Calculated properties

Si₂Cl₆* → SiCl₂SiCl₃* + Cl* on I-precovered, Si-terminated TaSi₂(101̄2) (5.2 I/nm²), in-plane cell area 1.53 nm² | RPBE//rev-vdW-DF2 (remark: the saddle has no imaginary mode on a rigid slab; the reactant is unbound in this method, so this means little) | activation energy from the adsorbed reactant: 2.43 eV
the reaction (CH3)3CNH2* → (CH3)3CNH* + H* on Mo(110) precovered with 10.7 CO per nm², 1.12 nm² cell | rev-vdW-DF2 (remark: this method missed its lab check on clean surfaces' barriers) | activation energy from the adsorbed reactant: 1.26 eV | ETS relative to the gas-phase reactant: 0.87 eV
H elimination from adsorbed cyclo[C(CH₂)CCHCHCH] to cyclo[C(CH₂)CCCHCH]* and H* on the D0₂₃-ZrAl₃(110) surface terminated by Al | RPBE//rev-vdW-DF2 | activation energy from the adsorbed reactant: 1.34 eV
reaction Ru(cyclo[C(CHCH3)CHCHCHCH])* → Ru* + cyclo[C(CHCH3)CHCHCHCH]* on Ru/Si-terminated CsCl-type RuSi(110) precovered with 12.3 Si per nm², in-plane cell area 0.97 nm² | r2SCAN+rVV10//rev-vdW-DF2 (remark: the same calculation in rev-vdW-DF2 missed its lab check on clean surfaces' barriers; the surface itself rearranges) | activation energy from the adsorbed reactant: 1.32 eV | reverse activation energy relative to the separately adsorbed products: 1.49 eV | ETS(covered) − ETS(clean), both relative to the gas phase: -1.39 eV
Al(CH₃)₂Cl* → Al(CH₃)Cl* + CH₃* on PF₃-precovered (3.0 nm⁻²) Al/Rh-terminated RhAl(110), in-plane cell area 1.01 nm² | optB88-vdW//rev-vdW-DF2 (remark: the same calculation in rev-vdW-DF2 missed its lab check on clean surfaces' barriers) | activation energy from the adsorbed reactant: 0.07 eV | ETS relative to the gas-phase reactant: -1.33 eV | ETS(covered) − ETS(clean), both relative to the gas phase: 0.23 eV
Ir(CO)₂* → Ir(CO)* + CO* on Ir(100) | optB88-vdW//rev-vdW-DF2 (remark: the same calculation in rev-vdW-DF2 missed its lab check; DFT didn't follow the whole path) | activation energy from the adsorbed reactant: 0.10 eV
decomposition of SiBr₃CH₃* into SiBr₂CH₃* and Br* over the Mo/Si-terminated (110) facet of MoSi₂ in its tetragonal phase | r2SCAN+rVV10//rev-vdW-DF2 (remark: the same calculation in rev-vdW-DF2 missed its lab check; further bonds break past the saddle) | activation energy from the adsorbed reactant: 0.36 eV | ETS relative to the gas-phase reactant: -1.82 eV
dissociation of adsorbed Si₂Cl₆ into adsorbed SiCl₂SiCl₃ and Cl on CH₂CHCH₂-precovered Ni/Si-terminated NiSi(111) (1.7 CH₂CHCH₂/nm²), in-plane cell area 1.16 nm² | optB88-vdW//rev-vdW-DF2 (remark: the same calculation in rev-vdW-DF2 missed its lab check on clean surfaces' barriers) | activation energy from the adsorbed reactant: 0.70 eV | ETS relative to the gas-phase reactant: -0.13 eV | ETS(covered) − ETS(clean), both relative to the gas phase: 0.12 eV
the reaction CHNC* → CH* + CN* on Pt(111) | r2SCAN+rVV10//rev-vdW-DF2 (remark: the same calculation in rev-vdW-DF2 missed its lab check) | activation energy from the adsorbed reactant: 0.81 eV
the reaction Co(CH2CHCH2)(CO)3* → Co(CO)3* + CH2CHCH2* on Co/Si-terminated CoSi(100) precovered with 14.1 Si per nm², 1.56 nm² cell | optB88-vdW//rev-vdW-DF2 (remark: the same calculation in rev-vdW-DF2 missed its lab check on clean surfaces' barriers; the surface itself rearranges; the barrier may be far too high, as the path may not begin at the reactant's lowest pose; DFT didn't follow the whole path) | activation energy from the adsorbed reactant: 1.06 eV
reaction Ru(Me-amd)2(CO)2* → Ru(Me-amd)2(CO)* + CO* on Ru(10-15) precovered with 5.9 CO per nm², 1.69 nm² cell, Me-amd: N,N'-dimethylacetamidinate | RPBE//rev-vdW-DF2 (remark: the saddle has no imaginary mode on a rigid slab; the reactant is unbound in this method, so this means little) | activation energy from the adsorbed reactant: 0.36 eV
Al(CH₃CH(CH₂)CH₃)F_ads → Al(CH₃CH(CH₂)CH₃)_ads + F_ads on NiAl(100) (Al termination) | RPBE//rev-vdW-DF2 | activation energy from the adsorbed reactant: 0.30 eV
surface reaction Al(CH₃CH(CH₂)CH₃)2(acac)(ads) → Al(CH₃CH(CH₂)CH₃)2(ads) + acac(ads) on Al/Ru-terminated RuAl(110), acac: acetylacetonate | optB88-vdW//rev-vdW-DF2 (remark: the same calculation in rev-vdW-DF2 missed its lab check; the barrier may be too low, as DFT didn't follow the whole path; DFT didn't follow the whole path) | activation energy from the adsorbed reactant: 0.97 eV | ETS relative to the gas-phase reactant: -1.44 eV
reaction Hf(NH2)Cp2Cl* → HfCp2(NH)Cl* + H* on Hf/N-terminated HfN(100) | RPBE//rev-vdW-DF2 | activation energy from the adsorbed reactant: 1.32 eV
the reaction AlCl3* → AlCl2* + Cl* on Al-terminated Al3Ta(110) precovered with 8.6 CH3O per nm², 1.4 nm² cell | optB88-vdW//rev-vdW-DF2 (remark: the same calculation in rev-vdW-DF2 missed its lab check on clean surfaces' barriers; the surface itself rearranges; the layer rearranges into a lower form than its reference; it may split as it lands; the saddle has no imaginary mode on a rigid slab; counts from the reactant's rearranged layer; the top may be too high, as its layer is in a higher form than the reactant's) | activation energy from the adsorbed reactant: 1.71 eV
dissociation of adsorbed AlH(CH₃)₂ into adsorbed AlH(CH₃) and CH₃ on the Al/Sc-terminated Al₃Sc(111) surface already bearing 8.6 CH₃ per nm², in-plane cell area 1.16 nm² | r2SCAN+rVV10//rev-vdW-DF2 (remark: the same calculation in rev-vdW-DF2 missed its lab check on clean surfaces' barriers) | activation energy from the adsorbed reactant: 1.33 eV | ETS relative to the gas-phase reactant: 0.73 eV